We ran PBEsol on a neutral O vacancy in K2H2MnOF5 [P21/m] (44-atom cell, from the pure elements) (remark: not the ground state) and found that its defect formation energy is 3.5 eV. When a neutral Mg-on-In antisite in Mg5In [Cmmm] (36-atom cell, In-rich) is calculated with LDA (remark: doubtful: it includes the strain energy of another functional's geometry), the defect formation energy is 0.5 eV. When a neutral Sn vacancy in Ba4SrSn3O12 [Im-3m] (40-atom cell, from the pure elements) is calculated with r2SCAN, the defect formation energy is 12.9 eV. We ran SevenNet-0 (machine-learned potential) on a neutral Si-on-Ge antisite (site 1 of 7) in Ge₇Si₄Sn [Pm] (24-atom host supercell, chemical potentials taken from the elemental phases) and found that its defect formation energy is 0.0 eV. When a neutral O vacancy (site 2 of 7) in Mg2CdZn4O7 [R3m] (42-atom cell, from the pure elements) is calculated with r2SCAN+D3(BJ)-ATM, the defect formation energy is 4.2 eV. When a neutral Mg-on-In antisite in Ca₃In₂Mg₃ [P-62m] (24-atom host supercell, chemical potentials taken from the elemental phases) is calculated with PET-OMAD-S (machine-learned potential), the defect formation energy is 0.9 eV. We ran PBEsol on a neutral Al vacancy defect in AlAs₂In₃P₂ [C2] (32-atom host supercell, chemical potentials taken from the elemental phases) and found that its defect formation energy is 4.1 eV. We ran PET-MAD-S 1.6 (machine-learned potential) on a neutral Ti vacancy defect (site 1 of 2) in AlC₄Ti₈ [I4/m] (26-atom host supercell, chemical potentials taken from the elemental phases) and found that its defect formation energy is 4.3 eV. We ran PBEsol on a neutral Cs vacancy defect (16-fold site) in AsCs₂Li₄Sb [Pmm2] (32-atom host supercell, chemical potentials taken from the elemental phases) and found that its defect formation energy is 1.6 eV. When a neutral Se-on-Co antisite in Co₄PdSe₈ [I-4m2] (26-atom host supercell, chemical potentials taken from the elemental phases) is calculated with r2SCAN, the defect formation energy is 2.0 eV. We ran HSE06 on a neutral Nb vacancy defect (site 1 of 5) in AlNb₁₄Ti [P4/mmm] (32-atom host supercell, chemical potentials taken from the elemental phases) (remark: doubtful: it includes the strain energy of another functional's geometry) and found that its defect formation energy is 2.7 eV. When a neutral P-on-Sb antisite in In₅P₃Sb₂ [C2] (40-atom host supercell, chemical potentials taken from the elemental phases) is calculated with PBEsol, the defect formation energy is -0.2 eV. We ran PET-OMat-S (machine-learned potential) on a neutral interstitial H atom in PtV₁₅ [Pm-3m] (32-atom host supercell, V-rich regime) and found that its defect formation energy is -0.2 eV. When a neutral Pb-on-Y antisite (8-fold site) in Y5NiPb3 [P63/mcm] (36-atom cell, from the pure elements) is calculated with PBEsol, the defect formation energy is 1.2 eV. When a neutral Sn vacancy defect in spinel Ge₂N₄Sn (28-atom host supercell, chemical potentials taken from the elemental phases) is calculated with MACE-MPA-0 (machine-learned potential), the defect formation energy is 5.5 eV. We ran OFR2 on the neutral Ga self-interstitial in Al₅As₇Ga₃P [Pm] (32-atom host supercell, chemical potentials taken from the elemental phases) (remark: doubtful: it includes the strain energy of another functional's geometry) and found that its defect formation energy is 3.0 eV.